Formula & Space group & System & Theory & Remark & Surface energy per unit area [J m⁻²] \\
\hline
ZrTa2C2 & C2/c & (131) surface & r2SCAN & - & 2.1 \\
(1 0 0) alpha-LiMgP surface & - & - & r2SCAN & - & 0.1 \\
Gd3Co2Ge4 & C2/m & (20-3) surface & r2SCAN & - & 1.1 \\
(01-18) TiNb2C2 surface & R-3m, rhombohedral & - & r2SCAN & - & 2.5 \\
MgCrVO4 & Imma & (211) surface & r2SCAN & may be polar & 1.7 \\
(1 0 0) SrMg2Ga2N4 surface & C2/m, monoclinic & - & r2SCAN & - & 1.2 \\
(0001) InGeSe3 surface & R-3, rhombohedral & - & r2SCAN+rVV10 & - & 0.1 \\
(1 0 0) GeI2Br2 surface & C2/c, monoclinic & - & r2SCAN+rVV10 & - & 0.1 \\
(0 0 1) AgGa5S8 surface & P-42m, tetragonal & - & r2SCAN & may be polar & 0.6 \\
(1 0 7) Co4Pd3 surface & I4/mmm, tetragonal & - & r2SCAN & - & 1.8 \\
Ta5Ge3 & I4/mcm & (213) surface & r2SCAN & - & 2.0 \\
(1 0 0) KSnS3 surface & P-1, triclinic & - & r2SCAN+rVV10 & - & 0.4 \\